First-principles data

Task: estimate the r2SCAN shifted to the HSE06 gap result for PbY$_{2}$O$_{5}$ (Pbam).
Answer: long-wavelength refractive index 2.19, optical permittivity ε$_{opt}$ 4.78, refractive index at a wavelength of 589 nm 2.27, long-wavelength refractive-index anisotropy 0.129, optical anisotropy Δn (589 nm) 0.127 and lowest photon energy with direct absorption coefficient α$_{dir}$ ≥ 1 μm⁻¹ 2.65 eV

Q: What does r2SCAN+U shifted to the HSE06 gap give for Li2CePuF8 (I-4)?
A: The long-wavelength refractive index is 1.52, the optical permittivity ε$_{opt}$ is 2.30, the refractive index at a wavelength of 589 nm is 1.53, the long-wavelength refractive-index anisotropy is 0.028, the optical anisotropy Δn (589 nm) is 0.030 and the constringence is 78.

Task: estimate the r2SCAN+U+rVV10 shifted to the HSE06 gap result for TlMnPuBr6 (P-31c).
Answer: long-wavelength refractive index 1.83, optical permittivity ε$_{opt}$ 3.36, refractive index at a wavelength of 589 nm 1.87, long-wavelength refractive-index anisotropy 0.028, optical anisotropy Δn (589 nm) 0.032 and constringence 34

Q: What does r2SCAN shifted to the HSE06 gap give for SmYNCl$_{3}$ (C2/m)?
A: The long-wavelength refractive index is 1.97, the optical permittivity ε$_{opt}$ is 3.87, the refractive index at a wavelength of 589 nm is 2.02, the long-wavelength refractive-index anisotropy is 0.063, the optical anisotropy Δn (589 nm) is 0.073 and the constringence is 26.

Q: What does r2SCAN+rVV10 shifted to the HSE06 gap give for K2InI3 (Immm)?
A: The long-wavelength refractive index is 2.00, the optical permittivity ε$_{opt}$ is 4.02, the refractive index at a wavelength of 589 nm is 2.13, the long-wavelength refractive-index anisotropy is 0.092, the optical anisotropy Δn (589 nm) is 0.173 and the constringence is 9.6.

Task: estimate the r2SCAN+rVV10 shifted to the HSE06 gap result for MnPd$_{2}$O$_{6}$ (P$\bar{3}$1m).
Answer: long-wavelength refractive index 2.79, optical permittivity ε$_{opt}$ 7.81, refractive index at a wavelength of 589 nm 3.03, long-wavelength refractive-index anisotropy 0.665, optical anisotropy Δn (589 nm) 0.778 and constringence 9.3

Q: What does r2SCAN+rVV10 shifted to the HSE06 gap give for Rb2TlGaBr4 (P2/m)?
A: The long-wavelength refractive index is 1.89, the optical permittivity ε$_{opt}$ is 3.57, the refractive index at a wavelength of 589 nm is 1.95, the long-wavelength refractive-index anisotropy is 0.020, the optical anisotropy Δn (589 nm) is 0.022 and the constringence is 20.

Task: estimate the r2SCAN+rVV10 shifted to the HSE06 gap result for AgHgGaBr$_{4}$ (I$\bar{4}$).
Answer: long-wavelength refractive index 2.18, optical permittivity ε$_{opt}$ 4.77, refractive index at a wavelength of 589 nm 2.32, long-wavelength refractive-index anisotropy 0.172, optical anisotropy Δn (589 nm) 0.285 and lowest photon energy with direct absorption coefficient α$_{dir}$ ≥ 1 μm⁻¹ 2.91 eV